Relaxed structures from a DFT study of Sb on As's site at the Ga core of the perfect 60° dislocation in GaAs (F-43m)

They can include metastable forms and reference structures, such as a clean host or a free molecule. Learned potentials proposed many of the starting structures, and made any amorphous part.

The defect in the dipole's cell (As287Ga288Sb, charge -1, net moment 1 μB), relaxed in r2SCAN:
576
Lattice="18.9511 -19.7375 -0.8986 22.6495 19.7375 0.508 0 0 16.0337" pbc="T T T"
As 24.807 -0.391 -0.249
Ga 25.262 -2.819 -0.093
As 22.986 -3.708 -0.012
Ga 18.332 -2.879 -0.005
Ga 23.183 -6.173 0.135
As 16.097 -3.754 0.085
As 20.647 -16.861 0.208
Ga 23.025 -16.029 0.205
As 23.189 -13.563 0.234
As 25.607 -10.284 0.229
Ga 20.925 -9.454 0.22
As 20.874 -6.992 0.161
As 27.972 -6.956 0.189
Ga 16.268 -6.193 0.222
As 30.388 -3.426 0.162
Ga 16.124 -16.034 0.266
As 16.276 -13.58 0.325
Ga 25.553 -12.772 0.25
Ga 18.579 -12.741 0.264
As 18.622 -10.286 0.265
Ga 27.962 -9.463 0.258
Ga 30.308 -5.986 0.279
Ga 14.07 -9.478 0.386
As 14.012 -7.057 0.39
Ga 11.643 -3.019 0.417
As 11.137 -0.644 0.386
As 11.786 -10.285 0.512
Ga 32.906 -2.736 0.479
Ga 9.474 -6.369 0.622
As 7.161 -7.048 0.727
As 9.47 -3.987 0.746
As 40.434 -0.435 0.66
As 33.522 -0.314 0.723
Ga 35.924 0.445 0.68
As 36.466 2.869 0.834
Ga 5.169 -2.856 0.877
Ga 1.201 0.442 1.046
Ga 32.143 3.979 1.009
Ga 34.446 7.047 0.961
As 5.71 -0.441 1.073
Ga 8.134 0.33 1.068
As 8.822 2.741 1.137
As 32.134 6.367 1.063
As 29.902 3.146 1.159
Ga 27.559 7.083 1.25
Ga 29.813 10.282 1.166
Ga 11.358 3.447 1.268
As 11.316 5.997 1.251
Ga 13.651 6.923 1.33
As 13.658 9.444 1.277
As 27.52 9.502 1.263
Ga 25.33 13.592 1.342
Ga 25.447 3.745 1.413
As 18.404 6.153 1.41
As 25.312 6.191 1.356
Ga 20.709 6.986 1.406
As 20.669 9.446 1.378
Ga 16.002 10.273 1.35
Ga 22.973 10.283 1.353
As 23.028 12.74 1.381
As 16.067 12.76 1.354
Ga 18.426 13.559 1.397
As 25.503 16.043 1.42
As 14.444 -0.544 1.545
As 16.252 2.835 1.465
As 23.209 2.867 1.507
Ga 18.553 3.687 1.493
As 18.629 16.022 1.455
Ga 21 16.866 1.466
As 21.355 -0.437 1.748
Ga 16.673 0.387 1.668
Ga 23.609 0.426 1.735
As 28.3 -0.337 1.777
As 19.517 -3.716 2.022
Ga 21.792 -2.876 1.98
Ga 30.284 0.934 2.042
Sb 26.619 -3.654 2.051
Ga 14.93 -2.929 2.071
Ga 29.093 -2.723 2.129
Ga 19.535 -16.027 2.221
Ga 22.033 -12.746 2.24
As 22.08 -10.285 2.227
Ga 24.408 -9.479 2.224
As 17.421 -7.013 2.226
As 24.373 -7.013 2.159
Ga 26.726 -6.269 2.192
Ga 19.698 -6.17 2.157
As 17.201 -16.884 2.257
As 19.705 -13.57 2.261
Ga 15.181 -12.729 2.345
As 29.12 -10.326 2.294
Ga 17.483 -9.46 2.275
As 31.483 -6.888 2.311
As 15.199 -10.295 2.375
Ga 12.87 -6.264 2.412
As 12.748 -3.852 2.4
Ga 10.639 -9.52 2.54
Ga 33.86 -6.117 2.454
As 34.028 -3.635 2.503
As 10.613 -7.122 2.599
Ga 36.459 -2.862 2.567
As 36.983 -0.431 2.675
Ga 39.358 0.42 2.673
Ga 6.073 -6.206 2.756
Ga 8.46 -3.095 2.792
Ga 32.574 0.725 2.767
As 6.158 -3.775 2.856
Ga 35.464 3.787 2.86
As 35.54 6.211 2.943
As 2.274 -0.414 3.045
As 33.174 3.085 2.98
As 9.048 -0.728 3.095
Ga 4.65 0.436 3.075
As 5.206 2.862 3.106
Ga 7.653 3.618 3.137
Ga 30.994 7.118 3.092
As 30.964 9.52 3.148
Ga 28.76 3.918 3.181
As 7.76 6.108 3.161
As 28.713 6.325 3.239
Ga 10.141 6.885 3.235
As 12.669 2.703 3.31
As 24.112 9.459 3.35
Ga 12.488 10.318 3.262
Ga 26.392 10.311 3.283
As 26.424 12.746 3.33
Ga 13.145 0.234 3.428
As 26.598 2.915 3.422
Ga 14.987 3.636 3.426
As 14.878 6.122 3.358
As 21.88 6.165 3.415
Ga 17.205 6.967 3.4
Ga 24.16 7.009 3.364
As 17.18 9.444 3.363
Ga 19.508 10.266 3.382
As 19.573 12.731 3.398
Ga 21.901 13.567 3.395
Ga 24.433 16.892 3.44
As 19.763 2.86 3.522
Ga 22.036 3.709 3.495
As 22.1 16.024 3.46
As 17.895 -0.445 3.719
Ga 20.154 0.413 3.714
Ga 27.048 0.494 3.725
As 24.806 -0.398 3.799
As 22.985 -3.708 4.033
Ga 18.332 -2.879 4.004
Ga 23.183 -6.174 4.149
As 16.097 -3.754 4.092
Ga 25.26 -2.823 4.118
As 20.647 -16.86 4.217
Ga 23.025 -16.029 4.215
As 23.189 -13.563 4.243
As 25.607 -10.284 4.239
Ga 20.925 -9.454 4.23
As 20.874 -6.993 4.169
As 27.972 -6.955 4.235
Ga 16.267 -6.194 4.231
As 30.384 -3.429 4.217
Ga 16.124 -16.035 4.275
As 16.276 -13.581 4.335
Ga 25.553 -12.772 4.261
Ga 18.579 -12.742 4.274
As 18.621 -10.286 4.275
Ga 27.961 -9.463 4.292
Ga 30.31 -5.992 4.286
Ga 14.068 -9.481 4.394
As 14.011 -7.059 4.398
Ga 11.643 -3.018 4.425
As 11.137 -0.644 4.394
As 11.784 -10.29 4.52
Ga 32.901 -2.735 4.512
Ga 9.474 -6.369 4.63
As 7.161 -7.048 4.735
As 40.434 -0.435 4.669
As 33.519 -0.312 4.731
Ga 35.924 0.444 4.689
As 9.47 -3.987 4.754
As 36.465 2.869 4.844
Ga 5.169 -2.856 4.885
Ga 32.135 3.967 5.016
Ga 34.442 7.041 4.969
As 5.71 -0.441 5.082
Ga 8.134 0.33 5.077
Ga 1.201 0.442 5.055
As 8.822 2.741 5.146
As 32.129 6.358 5.071
As 29.896 3.116 5.166
Ga 29.813 10.283 5.175
Ga 11.357 3.447 5.276
As 11.316 5.997 5.261
Ga 13.651 6.923 5.339
Ga 27.559 7.084 5.26
As 13.658 9.444 5.286
As 27.52 9.503 5.272
Ga 25.446 3.744 5.42
As 18.404 6.153 5.418
As 25.312 6.191 5.364
Ga 20.709 6.986 5.414
As 20.668 9.447 5.386
Ga 16.002 10.273 5.359
Ga 22.973 10.284 5.361
As 23.027 12.74 5.39
As 16.067 12.76 5.363
Ga 18.426 13.56 5.406
Ga 25.33 13.592 5.351
As 25.503 16.043 5.429
As 16.251 2.835 5.473
As 23.203 2.879 5.521
Ga 18.553 3.688 5.502
As 18.628 16.023 5.465
Ga 20.999 16.866 5.474
As 14.443 -0.544 5.553
Ga 16.671 0.387 5.677
As 21.357 -0.436 5.76
As 28.272 -0.353 5.784
Ga 23.605 0.446 5.753
As 19.502 -3.717 6.037
Ga 21.771 -2.88 6.001
Ga 30.277 0.893 6.047
As 26.602 -3.653 6.096
Ga 14.929 -2.929 6.079
Ga 28.954 -2.758 6.131
Ga 19.538 -16.023 6.229
Ga 22.039 -12.736 6.248
As 22.092 -10.27 6.236
Ga 24.423 -9.457 6.231
As 17.419 -7.015 6.235
As 24.387 -6.98 6.17
Ga 19.696 -6.172 6.166
Ga 26.713 -6.137 6.196
As 17.203 -16.882 6.266
As 19.71 -13.565 6.27
As 29.125 -10.334 6.312
Ga 17.481 -9.461 6.284
As 31.481 -6.888 6.323
Ga 15.178 -12.731 6.354
As 15.197 -10.296 6.383
Ga 12.869 -6.265 6.42
As 12.747 -3.853 6.408
Ga 10.638 -9.522 6.548
Ga 33.859 -6.12 6.464
As 34.033 -3.638 6.518
As 10.613 -7.123 6.607
Ga 36.462 -2.861 6.578
As 36.983 -0.43 6.683
Ga 39.359 0.421 6.682
Ga 6.073 -6.206 6.764
Ga 8.459 -3.094 6.8
Ga 32.572 0.722 6.777
As 6.158 -3.775 6.864
Ga 35.459 3.785 6.868
As 33.168 3.082 6.989
As 35.538 6.209 6.952
As 9.047 -0.728 7.103
As 2.274 -0.414 7.053
Ga 4.651 0.436 7.084
As 5.206 2.862 7.115
Ga 7.653 3.616 7.146
Ga 30.993 7.116 7.1
Ga 28.762 3.909 7.187
As 7.761 6.107 7.171
As 28.713 6.318 7.245
Ga 10.142 6.88 7.248
As 30.963 9.518 7.156
As 12.669 2.703 7.319
Ga 12.49 10.318 7.272
Ga 26.392 10.311 7.292
As 26.424 12.746 7.338
Ga 13.145 0.234 7.436
As 26.597 2.915 7.43
Ga 14.987 3.636 7.435
As 14.878 6.122 7.366
As 21.879 6.168 7.425
Ga 17.205 6.967 7.409
Ga 24.16 7.009 7.372
As 17.18 9.444 7.372
As 24.112 9.459 7.358
Ga 19.508 10.267 7.39
As 19.573 12.731 7.407
Ga 21.901 13.567 7.404
Ga 24.433 16.892 7.449
As 19.762 2.861 7.532
Ga 22.033 3.714 7.508
As 22.1 16.024 7.468
As 17.893 -0.444 7.729
Ga 20.152 0.413 7.722
Ga 27.04 0.496 7.736
As 24.815 -0.429 7.788
As 23.01 -3.707 8.026
Ga 18.324 -2.878 8.018
Ga 25.318 -2.868 8.045
As 16.091 -3.755 8.103
As 20.647 -16.859 8.225
Ga 23.026 -16.027 8.223
As 25.607 -10.278 8.247
Ga 20.927 -9.453 8.238
As 20.872 -6.992 8.178
As 27.959 -6.923 8.223
Ga 16.265 -6.195 8.239
Ga 23.179 -6.17 8.157
As 30.343 -3.434 8.201
Ga 16.123 -16.035 8.283
As 16.276 -13.58 8.343
As 23.19 -13.56 8.251
Ga 25.554 -12.768 8.268
Ga 18.579 -12.741 8.282
As 18.623 -10.285 8.282
Ga 27.954 -9.442 8.289
Ga 30.301 -5.987 8.295
Ga 14.067 -9.481 8.403
As 14.01 -7.059 8.407
Ga 11.641 -3.019 8.433
As 11.137 -0.645 8.402
As 11.783 -10.29 8.529
Ga 32.883 -2.735 8.511
Ga 9.473 -6.37 8.638
As 7.161 -7.049 8.743
As 40.434 -0.435 8.677
As 33.516 -0.315 8.741
Ga 35.922 0.443 8.698
As 9.468 -3.988 8.761
Ga 5.17 -2.856 8.894
As 36.464 2.868 8.852
Ga 32.133 3.966 9.026
Ga 34.441 7.041 8.978
As 5.71 -0.441 9.09
Ga 8.134 0.329 9.085
Ga 1.202 0.443 9.063
As 32.128 6.357 9.08
As 8.823 2.74 9.155
As 29.895 3.115 9.176
Ga 29.813 10.281 9.183
Ga 11.358 3.445 9.286
As 11.318 5.995 9.271
Ga 13.651 6.922 9.348
Ga 27.559 7.08 9.266
As 13.659 9.443 9.296
As 27.52 9.5 9.279
Ga 25.445 3.744 9.429
As 18.404 6.153 9.426
As 25.312 6.19 9.372
Ga 20.708 6.989 9.423
As 20.668 9.448 9.395
Ga 16.003 10.272 9.368
Ga 22.973 10.283 9.37
As 23.028 12.74 9.398
As 16.067 12.759 9.373
Ga 18.426 13.559 9.415
Ga 25.331 13.593 9.359
As 25.504 16.043 9.437
As 16.25 2.835 9.482
As 23.207 2.865 9.522
Ga 18.552 3.688 9.51
As 18.63 16.022 9.475
Ga 21.001 16.866 9.484
As 14.442 -0.544 9.562
Ga 16.67 0.388 9.685
Ga 23.614 0.424 9.748
As 21.358 -0.439 9.764
As 28.272 -0.355 9.791
As 19.513 -3.716 10.038
Ga 21.789 -2.881 9.999
As 26.606 -3.657 10.073
Ga 14.924 -2.929 10.088
Ga 28.952 -2.764 10.136
Ga 30.276 0.892 10.057
Ga 19.538 -16.023 10.237
As 22.092 -10.269 10.244
Ga 24.423 -9.454 10.24
As 17.419 -7.014 10.243
As 24.388 -6.978 10.176
Ga 19.696 -6.17 10.174
Ga 26.716 -6.137 10.202
As 17.202 -16.882 10.273
As 19.71 -13.564 10.278
Ga 22.04 -12.735 10.256
As 29.12 -10.321 10.311
Ga 17.482 -9.461 10.292
As 31.478 -6.886 10.329
Ga 15.179 -12.731 10.362
As 15.198 -10.296 10.391
Ga 12.869 -6.265 10.429
As 12.743 -3.853 10.417
Ga 33.856 -6.119 10.471
As 34.023 -3.637 10.52
Ga 10.637 -9.522 10.556
As 10.612 -7.124 10.615
Ga 36.457 -2.861 10.584
As 36.982 -0.431 10.692
Ga 39.358 0.421 10.69
Ga 6.073 -6.206 10.772
Ga 8.46 -3.095 10.809
Ga 32.57 0.722 10.787
As 6.158 -3.775 10.872
Ga 35.459 3.784 10.877
As 33.168 3.081 10.997
As 35.538 6.209 10.96
As 9.048 -0.729 11.112
As 2.275 -0.413 11.061
Ga 4.651 0.437 11.092
As 5.206 2.863 11.123
Ga 30.992 7.116 11.108
Ga 7.654 3.618 11.154
Ga 28.762 3.91 11.196
As 7.761 6.11 11.178
As 30.963 9.518 11.164
As 12.67 2.701 11.327
As 28.713 6.318 11.254
Ga 10.14 6.888 11.252
Ga 12.489 10.322 11.279
Ga 26.392 10.311 11.299
As 26.424 12.746 11.346
Ga 13.145 0.233 11.446
As 26.597 2.916 11.438
Ga 14.987 3.636 11.444
As 14.879 6.121 11.375
As 21.88 6.166 11.43
Ga 17.206 6.967 11.417
Ga 24.16 7.009 11.38
As 17.181 9.443 11.38
As 24.112 9.458 11.366
Ga 19.509 10.266 11.4
As 19.574 12.731 11.415
Ga 21.902 13.567 11.412
As 19.763 2.86 11.538
Ga 22.036 3.711 11.508
As 22.103 16.024 11.476
Ga 24.435 16.892 11.457
As 17.893 -0.444 11.734
Ga 20.152 0.412 11.727
Ga 27.04 0.498 11.741
As 24.815 -0.428 11.792
As 23.01 -3.706 12.03
Ga 18.324 -2.879 12.017
Ga 25.318 -2.869 12.017
As 16.091 -3.755 12.107
As 20.647 -16.859 12.233
Ga 23.026 -16.026 12.231
Ga 20.927 -9.453 12.246
As 20.872 -6.992 12.186
As 27.959 -6.923 12.232
Ga 16.266 -6.195 12.247
Ga 23.179 -6.169 12.162
As 30.343 -3.434 12.207
Ga 16.123 -16.035 12.291
As 23.19 -13.56 12.26
Ga 25.554 -12.768 12.277
Ga 18.579 -12.741 12.29
As 18.623 -10.285 12.291
As 25.607 -10.278 12.254
Ga 27.954 -9.442 12.296
Ga 30.301 -5.987 12.303
As 16.276 -13.58 12.351
Ga 14.067 -9.481 12.411
As 14.01 -7.059 12.415
Ga 11.642 -3.019 12.443
As 11.137 -0.645 12.411
As 11.784 -10.29 12.537
Ga 32.885 -2.735 12.519
Ga 9.474 -6.37 12.647
As 40.435 -0.434 12.685
Ga 35.922 0.444 12.706
As 7.161 -7.048 12.752
As 9.469 -3.988 12.771
As 33.516 -0.314 12.75
Ga 5.17 -2.856 12.902
As 36.464 2.869 12.86
Ga 32.134 3.968 13.034
Ga 34.442 7.041 12.986
As 5.71 -0.441 13.098
Ga 8.134 0.329 13.093
Ga 1.202 0.443 13.071
As 32.129 6.359 13.088
As 8.823 2.74 13.162
As 29.896 3.118 13.185
Ga 29.813 10.282 13.191
Ga 11.358 3.445 13.292
As 11.318 5.994 13.274
Ga 27.559 7.084 13.273
As 13.659 9.444 13.302
As 27.52 9.503 13.287
Ga 25.448 3.744 13.438
As 18.404 6.153 13.435
As 25.313 6.191 13.381
Ga 13.651 6.923 13.355
Ga 20.71 6.985 13.431
As 20.669 9.446 13.403
Ga 16.003 10.272 13.375
Ga 22.973 10.283 13.378
As 23.028 12.74 13.406
As 16.067 12.759 13.378
Ga 18.426 13.559 13.422
Ga 25.331 13.592 13.367
As 25.504 16.043 13.446
As 16.252 2.835 13.49
As 23.206 2.875 13.526
Ga 18.554 3.687 13.518
As 18.632 16.022 13.478
Ga 21.002 16.866 13.489
As 14.444 -0.544 13.571
Ga 16.672 0.387 13.693
Ga 23.607 0.44 13.745
As 21.356 -0.437 13.769
As 28.272 -0.35 13.797
As 19.502 -3.717 14.04
As 26.6 -3.653 14.048
Ga 21.772 -2.881 13.996
Ga 14.93 -2.929 14.096
Ga 28.951 -2.757 14.138
Ga 30.277 0.895 14.066
Ga 19.538 -16.023 14.246
Ga 24.424 -9.457 14.25
As 24.387 -6.98 14.182
Ga 19.696 -6.171 14.182
Ga 26.713 -6.136 14.209
As 17.203 -16.882 14.282
As 19.71 -13.565 14.286
Ga 22.039 -12.736 14.265
As 22.092 -10.27 14.252
As 29.126 -10.335 14.31
Ga 17.481 -9.461 14.3
As 17.419 -7.015 14.252
As 31.48 -6.887 14.335
Ga 15.179 -12.73 14.37
As 15.198 -10.296 14.399
Ga 12.87 -6.264 14.437
As 12.748 -3.852 14.425
Ga 33.86 -6.12 14.477
As 34.04 -3.639 14.519
Ga 10.639 -9.52 14.565
As 10.614 -7.122 14.624
Ga 36.466 -2.861 14.588
As 36.984 -0.43 14.699
Ga 39.359 0.421 14.698
Ga 6.073 -6.206 14.781
Ga 8.46 -3.095 14.818
Ga 32.571 0.724 14.797
As 6.158 -3.775 14.881
Ga 35.46 3.785 14.885
As 33.169 3.084 15.006
As 35.539 6.21 14.968
As 9.048 -0.728 15.12
As 2.274 -0.414 15.069
Ga 4.651 0.436 15.1
As 5.206 2.862 15.13
Ga 30.994 7.119 15.116
Ga 7.653 3.616 15.161
Ga 28.762 3.918 15.201
As 7.761 6.107 15.185
As 30.964 9.52 15.173
As 12.669 2.703 15.335
As 28.713 6.325 15.261
Ga 10.143 6.879 15.256
Ga 12.49 10.32 15.286
Ga 26.392 10.311 15.308
As 26.601 2.919 15.448
As 14.878 6.122 15.383
As 21.881 6.163 15.44
Ga 17.205 6.967 15.426
Ga 24.16 7.009 15.389
As 17.18 9.444 15.388
As 24.112 9.459 15.375
Ga 19.508 10.266 15.407
As 19.573 12.731 15.423
As 26.424 12.746 15.355
Ga 21.901 13.567 15.42
Ga 13.146 0.234 15.454
As 19.764 2.86 15.547
Ga 14.987 3.636 15.451
Ga 22.037 3.707 15.521
As 22.101 16.024 15.484
Ga 24.434 16.892 15.465
As 17.895 -0.445 15.744
Ga 20.154 0.413 15.734
Ga 27.052 0.5 15.755
